r2SCAN with HSE06 band edges run on ordered In₀.₂₅Al₀.₇₅As (space group P4̄3m), phosphorus in an interstitial position (Pᵢ), ordered alloy, under the most favorable growth conditions for the defect, Δμ_P = -0.24 eV relative to the elemental phase (remark: a lower state may be missing; an unsure finite-size correction; not checked against measurements) finished: formation energy in the +3 charge state with the Fermi level at the valence band maximum = 2.57 eV
r2SCAN with HSE06 band edges run on Aurivillius-phase strontium bismuth tantalum oxide (space group Cmc2₁), erbium substitutional on bismuth (ErBi), Δμ_Er = 0 eV, Δμ_Bi = 0 eV, relative to the elemental phases (remark: the guest's 4f shell is frozen; not checked against measurements) finished: formation energy in the +4 charge state with the Fermi level at the valence band maximum = -9.08 eV, formation energy in the +3 charge state with the Fermi level at the valence band maximum = -8.09 eV, formation energy in the +2 charge state with the Fermi level at the valence band maximum = -7.28 eV, formation energy in the 0 charge state with the Fermi level at the valence band maximum = -5.76 eV, defect formation enthalpy with the Fermi energy at midgap = -5.76 eV
r2SCAN with HSE06 band edges run on Al7 B1 N8 (space group Cm), palladium substitutional on boron (PdB), ordered alloy, at the chemical-potential limit that minimizes the defect formation energy, μ_Pd = -0.13 eV and μ_B = -1.72 eV referenced to the elements (remark: the host itself is unstable; the chemical potentials are unsure; not converged with the cell's size; not checked against measurements) finished: formation energy in the +2 charge state with the Fermi level at the valence band maximum = 1.01 eV, formation energy in the +1 charge state with the Fermi level at the valence band maximum = 1.30 eV, formation energy in the 0 charge state with the Fermi level at the valence band maximum = 2.58 eV, formation energy in the -1 charge state with the Fermi level at the valence band maximum = 4.74 eV, formation energy in the -2 charge state with the Fermi level at the valence band maximum = 7.80 eV, formation energy in the -3 charge state with the Fermi level at the valence band maximum = 11.86 eV
r2SCAN with HSE06 band edges run on zinc-blende ZnS (space group F4̄3m), germanium substitutional on zinc (GeZn), best-case growth conditions for incorporation, μ_Ge = 0 eV and μ_Zn = -1.36 eV with the elemental standard states as zero (remark: not checked against measurements) finished: formation energy in the +2 charge state with the Fermi level at the valence band maximum = -1.64 eV, formation energy in the +1 charge state with the Fermi level at the valence band maximum = -0.20 eV, formation energy in the 0 charge state with the Fermi level at the valence band maximum = 1.47 eV, formation energy in the -1 charge state with the Fermi level at the valence band maximum = 4.99 eV, formation energy in the -2 charge state with the Fermi level at the valence band maximum = 8.56 eV, defect formation enthalpy with the Fermi energy at midgap = 1.47 eV